DFT results

Al6Re in Cmcm, r2SCAN structure, axes b < a < c by HSE06 + Boltzmann transport with a constant mean free path (remark: the same calculation in r2SCAN missed its lab check; the mean Hall coefficient's sign depends on the scattering that is assumed; so anisotropic that a polycrystal's value can lie far from the mean) → ordinary weak-field Hall coefficient at 295 K (negative if electron-like) (field along a) -1.67 ×10⁻¹⁰ m³/C, ordinary weak-field Hall coefficient at 295 K (negative if electron-like) (field along b) -1.89 ×10⁻¹⁰ m³/C, ordinary weak-field Hall coefficient at 295 K (negative if electron-like) (field along c) -1.29 ×10⁻¹⁰ m³/C, ordinary weak-field Hall coefficient at 295 K (negative if electron-like) (averaged over directions) -1.61 ×10⁻¹⁰ m³/C
Ba3Sn5 in Cmcm, r²SCAN geometry, b < a < c setting by LAK → ballistic conductance per area (across the (001) plane) 0.199 ×10¹⁵ S/m², ballistic conductance per area (across the (100) plane) 0.160 ×10¹⁵ S/m², ballistic conductance per area (across the (010) plane) 0.188 ×10¹⁵ S/m², ballistic conductance per area (across the (110) plane) 0.181 ×10¹⁵ S/m², ballistic conductance per area (across the (101) plane) 0.182 ×10¹⁵ S/m², ballistic conductance per area (across the (011) plane) 0.197 ×10¹⁵ S/m²
gas-phase reaction Ta(NtBu)(NEtMe)3 → Ta(NtBu)(NEtMe)2 + NEtMe by a collision-limit estimate on ωB97M(2)//PBE0-D3(BJ) (remark: not checked against measurements) → log10 of an upper bound on the high-pressure rate constant in s⁻¹ (200 °C) -22.0, log10 of an upper bound on the high-pressure rate constant in s⁻¹ (300 °C) -14.5, log10 of an upper bound on the high-pressure rate constant in s⁻¹ (400 °C) -9.2
bixbyite In2O3 in Ia-3, beryllium diffusing interstitially, path: the lowest for long-range travel, charge +2 by DFT (r2SCAN) (remark: a rival form or path lies close; not checked against measurements) → migration volume (positive if pressure raises the barrier) -5.4 Å³, slope of the migration barrier with tensile biaxial strain in the (001) plane (minimum over orientations) -35 meV/%, slope of the migration barrier with tensile biaxial strain in the (001) plane (maximum over orientations) 124 meV/%, slope of the migration barrier with tensile strain under uniaxial stress along [110] (minimum over orientations) -38 meV/%, slope of the migration barrier with tensile strain under uniaxial stress along [110] (maximum over orientations) 122 meV/%